{"compound": "InGa4Al2N7", "space_group": "Cm", "system": "neutral antisite Ga on the Al sublattice (GaAl) (site 1 of 2), pure-element reservoirs, 42-atom supercell", "method": "PET-OMat-S (machine-learned potential)", "defect formation energy [eV]": 1.76}